| Formula | Space group | System | Functional | Remark | Surface energy [J/m²] |
|---|---|---|---|---|---|
| Ge2STe | P21/m | (100) surface, 11.5 Å film | PBEsol | doubtful: the cells may differ in a second way, such as a distortion that only some of them made, so their differences needn't come from the stated change | 0.2 |